DFT-PBEsol predicts that Si3C in R3m (at 2.5 GPa) has a resistivity times mean free path, ρλ (in the basal plane) of 12.51 10⁻¹⁶ Ω m² and a resistivity times mean free path, ρλ (along c) of 15.46 10⁻¹⁶ Ω m².
DFT-r2SCAN predicts that Sr₂MgZn in #160 has a resistivity times mean free path, ρλ (in the basal plane) of 13.14 10⁻¹⁶ Ω m² and a resistivity times mean free path, ρλ (along c) of 18.09 10⁻¹⁶ Ω m².
DFT-PBEsol gives LaSc2InN in P4/mmm a resistivity times mean free path, ρλ (in the basal plane) of 21.60 10⁻¹⁶ Ω m², a resistivity times mean free path, ρλ (along c) of 20.21 10⁻¹⁶ Ω m², a Poisson's ratio (Hill average) of 0.242, a longitudinal speed of sound in a polycrystal of 5.414 km/s, a transverse speed of sound in a polycrystal of 3.157 km/s and an elastic Debye temperature of 381.0 K.
DFT-PBEsol gives HfW2C3 in P-3m1 a resistivity times mean free path, ρλ (in the basal plane) of 8.614 10⁻¹⁶ Ω m², a resistivity times mean free path, ρλ (along c) of 9.237 10⁻¹⁶ Ω m², a Poisson's ratio (Hill average) of 0.266, a longitudinal speed of sound in a polycrystal of 6.308 km/s, a transverse speed of sound in a polycrystal of 3.563 km/s and an elastic Debye temperature of 533.9 K.
DFT-PBEsol predicts that ScHfIr₂ in #123 has a resistivity times mean free path, ρλ (in the basal plane) of 19.98 10⁻¹⁶ Ω m² and a resistivity times mean free path, ρλ (along c) of 6.345 10⁻¹⁶ Ω m².
DFT-r2SCAN gives AuNi₂Sn in #123 a resistivity times mean free path, ρλ (in the basal plane) of 10.42 10⁻¹⁶ Ω m² and a resistivity times mean free path, ρλ (along c) of 16.63 10⁻¹⁶ Ω m².
r2SCAN-L predicts that cubic ZrN (+2.4% uniaxial strain parallel to [001]) has a resistivity times mean free path, ρλ (in the basal plane) of 6.647 10⁻¹⁶ Ω m², a resistivity times mean free path, ρλ (along c) of 7.026 10⁻¹⁶ Ω m², an energy relative to the unstrained cell of 9.316 meV/atom and a uniaxial stress, positive in tension of 10.25 GPa.
DFT-r2SCAN gives CaLaZn in #107 a resistivity times mean free path, ρλ (in the basal plane) of 16.86 10⁻¹⁶ Ω m² and a resistivity times mean free path, ρλ (along c) of 73.41 10⁻¹⁶ Ω m².
DFT-PBEsol gives PtRh in #166 a resistivity times mean free path, ρλ (in the basal plane) of 3.516 10⁻¹⁶ Ω m² and a resistivity times mean free path, ρλ (along c) of 3.391 10⁻¹⁶ Ω m².
DFT-r2SCAN gives TiVNi in #107 a resistivity times mean free path, ρλ (in the basal plane) of 8.888 10⁻¹⁶ Ω m² and a resistivity times mean free path, ρλ (along c) of 8.784 10⁻¹⁶ Ω m².
DFT-PBEsol predicts that Ti4NiCu in P4/mmm has a resistivity times mean free path, ρλ (in the basal plane) of 11.30 10⁻¹⁶ Ω m², a resistivity times mean free path, ρλ (along c) of 29.39 10⁻¹⁶ Ω m², a Poisson's ratio (Hill average) of 0.317, a longitudinal speed of sound in a polycrystal of 6.133 km/s, a transverse speed of sound in a polycrystal of 3.178 km/s and an elastic Debye temperature of 434.5 K.
DFT-PBEsol predicts that LaRu₂In₂B in #123 has a resistivity times mean free path, ρλ (in the basal plane) of 32.18 10⁻¹⁶ Ω m², a resistivity times mean free path, ρλ (along c) of 25.68 10⁻¹⁶ Ω m², a Poisson's ratio (Hill average) of 0.238, a longitudinal speed of sound in a polycrystal of 5.345 km/s, a transverse speed of sound in a polycrystal of 3.133 km/s and an elastic Debye temperature of 392.7 K.